DFT results

With DFT (PBEsol), we obtain for LaCoGeP [P4/nmm] a DOS near EF (about ±0.4 eV) of 0.628 states/eV per atom.